Simulation summary

crystal, case, method, remark, result
amorphous indium-gallium oxide (2:1 In:Ga), "Ga atom (bonded to 4 O at 1.82 to 1.95 Å), defect-free, quenched sample 2", r2SCAN, such values missed their lab check; a learned potential made the glass, ⁷¹Ga quadrupolar coupling constant C_Q 25.5 MHz; EFG asymmetry parameter η 0.25
"amorphous multicomponent oxide with In, Ga and Zn cations in a mole ratio of 1:1:2", "O atom (neighbours In at 2.13 Å (which has 4 O), In at 2.28 Å (6 O), In at 2.31 Å (6 O), In at 2.35 Å (5 O); 2.76 Å from the defect) at an O vacancy (charge +1; the missing O was bonded to 2 In and 2 Zn; nearest metals Zn at 2.0 Å, In at 2.1 Å, In at 2.3 Å, Zn at 2.4 Å and In at 3.2 Å)", r2SCAN, not checked against measurements; a learned potential made the glass; this form is never the stable one in HSE06, isotropic hyperfine interaction constant of the ¹⁷O nucleus -57.6 MHz; ¹⁷O hyperfine principal value (smallest in magnitude) -47.8 MHz; intermediate-magnitude ¹⁷O A-tensor principal component -48.5 MHz; principal ¹⁷O hyperfine coupling constant of largest magnitude -76.4 MHz
"Si(100)-(2×1), with one H on each dimer atom, after replacing 1.7 H per nm² by Cl", "reaction H(surface) + HCl(g) → Cl(surface) + H2(g), 1.18 nm² cell", rev-vdW-DF2//r2SCAN+rVV10, r2SCAN+rVV10 missed its lab check on metals, "mean reaction energy between zero coverage and this coverage -0.85 eV; coverage-averaged reaction energy, 0.8 nm⁻² → this coverage -0.85 eV"
GaN, "interstitial W, net spin 0 μB at charge +4 and 1 μB at charge +3, in a metastable form at charge +4", HSE06 + one-dimensional multiphonon theory, "the repulsion is overstated; depends on where the coupling is taken; such values missed their lab check badly, and real capture can be far faster", "direct nonradiative multiphonon hole capture cross section at T = 300 K, initial charge state +3 4.1e-22 cm²; direct nonradiative multiphonon hole capture cross section at T = 150 K, initial charge state +3 6.1e-24 cm²; direct nonradiative multiphonon hole capture cross section at T = 450 K, initial charge state +3 3e-21 cm²; nonradiative hole capture coefficient at 300 K, direct multiphonon emission, for a centre initially in charge state +3 4.1e-15 cm³/s; Ea(σp) near 300 K, q = +3 before capture 0.14 eV"
amorphous phase of Co80Si20, "melt-quenched, begun with parallel moments", r2SCAN on PBEsol geometries, this functional tends to overestimate metals' moments; a learned potential made the glass, mean size of an atom's magnetic moment 1.23 μB; largest size of an atom's magnetic moment 1.99 μB
elementary step Ti(CH3)(NH)Cl3* + H* → Ti(NH)Cl3* + CH4* on N/Ti-terminated TiN(100), -, RPBE//rev-vdW-DF2, this method puts whole depositions too far uphill, ΔrE for separately adsorbed species -1.57 eV
Cu2O(100) with 5.6×10¹⁴ cm⁻² bridging OH (copper native oxide model), "reaction Ru(chd)(CO)3 → C9H7O3Ru* + H* (by C-H scission; Ru(chd)(CO)3 = tricarbonyl(1,3-cyclohexadiene)ruthenium), 1.43 nm² cell, gas at 10 Pa", transition-state theory on optB88-vdW//r2SCAN+rVV10, r2SCAN+rVV10 missed its lab check on sticking probabilities; a lower path may exist; with estimated vibrations, "log k (base 10, k in s⁻¹) for the surface reaction from the adsorbed state at 250 °C -6.4"
"amorphous multicomponent oxide with In, Ga and Zn cations in a mole ratio of 2:1:1", "O atom (bonded to 2 In and 1 Ga; 3.91 Å from the defect) at interstitial H (charge -1; as a hydroxyl; nearest metals In at 2.6 Å, In at 2.6 Å, Ga at 2.6 Å, In at 3.0 Å and In at 3.1 Å)", LAK on r2SCAN geometries, "such values missed their lab check; a learned potential made the glass; it may ionize in a larger cell; metals trap two of the electrons, and in HSE06 such forms are almost never as stable as charge +1; includes a lasting rearrangement of the glass", ¹⁷O quadrupole coupling C_Q (eQV_zz/h) 4.36 MHz
Si (Fd-3m) with Sb on 0.781% of the Si sites (3.9×10²⁰ cm⁻³), "periodic array of neutral dopants, at the undoped r2SCAN lattice, no spin-orbit coupling", LAK on r2SCAN geometries, not checked against measurements, Fermi energy measured from the bottom of the conduction band in the dopant-free host with as many added electrons and a uniform neutralizing background 0.158 eV
the reaction TaI3* → TaI2* + I* on Al-terminated Al3Ta(110), -, rev-vdW-DF2, -, "Ta-I bond length in the transition state (breaking bond) 3.83 angstrom; magnitude of the imaginary vibrational wavenumber at the saddle point, slab kept rigid 15 1/cm; net adsorbate charge at the transition state from Bader analysis -1.39 e; zero-point energy correction to the forward activation energy -0.01 eV"
individual Cu adatom on a one-atom-thick Pd overlayer lattice-matched to its Cu(100) substrate, -, PBEsol, "not checked against measurements; the adatom is partly embedded, or the surface buckles under it; probably depends on the cell's size; the added element's arrangement is assumed", energy barrier for the exchange mechanism with a surface atom 1.166 eV
elementary step SiCl2CH2CHCH2* → SiClCH2CHCH2* + Cl* on the Ni-terminated (100) surface of δ-Ni2Si (axes b < a < c), -, rev-vdW-DF2, not checked against measurements, ΔrE for separately adsorbed species 0.02 eV